Computed values

a free-standing (-111) film of 6 cation layers cut from monoclinic (P21/c) ZrO2, with 2 H2O taken up on each face, doped with 1 Si for Zr per 44 Å² cell, dopants in the second cation layer / r2SCAN+rVV10 (remark: this method missed its lab check) / segregation energy relative to the film center (negative = favorable) -0.498 eV per Si